compound, symmetry, theory, remark, static dielectric constant
LuCu2O4, "I4_1/a, tetragonal", r2SCAN and HSE06, -, 11.6
MnH2CPO6, C2/m, r2SCAN+U and HSE06, -, 6.1
K3(B12H12)I, "R-3m, rhombohedral", DFT (r2SCAN), has imaginary modes, 9.4
Gd3AlO6, Cmc21, r2SCAN and HSE06, -, 14.3